Calculated properties

- MoWRhCo in Pmmm, 1 + 1 superlattice: PBEsol formation enthalpy -0.1 eV/atom
- GdLuO$_3$ (gadolinium lutetium oxide) in P3m1, (1+1) SL: MACE-MPA-0 (machine-learned potential) formation enthalpy -3.7 eV/atom
- Sc$_2$SbS in R$\bar{3}$m: PBEsol formation enthalpy -1.5 eV/atom
- intermetallic OsRuAl$_4$ in P2$_1$/c, (2+2) SL: HSE06 formation enthalpy -0.7 eV/atom
- FrCsPtH$_2$ (francium cesium platinum hydride) in I4mm, (3+3) SL: PBEsol formation enthalpy -0.3 eV/atom
- intermetallic NaSrZnBi in F$\bar{4}$3m: WC formation enthalpy -0.4 eV/atom
- Sc$_2$AlGaN$_4$ (scandium aluminum gallium nitride) in Pm, (2+2) SL: r²SCAN formation enthalpy -1.5 eV/atom
- LaYAl$_2$O$_6$ (lanthanum yttrium aluminum oxide) in P4/mmm, (2+2) SL: PBEsol formation enthalpy -3.4 eV/atom
- intermetallic VPd$_2$ in Immm: PET-MAD-S 1.6 (machine-learned potential) formation enthalpy -0.3 eV/atom
- Nb2CoIrSi2 in P-4m2, 1 + 1 superlattice: HSE06 formation enthalpy -0.7 eV/atom
- HfTiIr in Imma: PET-OMat-S (machine-learned potential) formation enthalpy -0.8 eV/atom
- Ti6TeS in Amm2, 1 + 1 superlattice: PET-OMAD-S (machine-learned potential) formation enthalpy -0.6 eV/atom
- Gd$_2$Ir$_3$Rh$_3$C$_2$ (gadolinium iridium rhodium carbide) in R$\bar{3}$m, (2+2) SL: PBEsol formation enthalpy -0.4 eV/atom
- SiGeSe$_2$S$_2$ in P1, (1+1) SL: r2SCAN+D3(BJ) formation enthalpy -0.5 eV/atom
- Cr6SnGe in P-6m2, 1 + 1 superlattice: r²SCAN formation enthalpy 0.4 eV/atom
- CrCoSi (chromium cobalt silicide) in P6$_3$/mmc: PET-OMat-S (machine-learned potential) formation enthalpy -0.3 eV/atom